First-principles data

According to RPBE ΔSCF on r2SCAN+rVV10 geometries, a surface Co atom (bonded to 9 Co, and to Hf of the adsorbate; 0.2 Å below the adsorbate-free surface's top heavy atom) beside intact adsorbed HfI4 on bare Co(0001) surface (at a coverage of 1.19/nm²) (remark: its lab check passed, but had no case like this; its calibration, in a metal, may not carry over; about the mean of a spin-split line) has a Co 2p3/2 binding energy (referenced to the Fermi level, calibrated to one measured line) of 778.36 eV.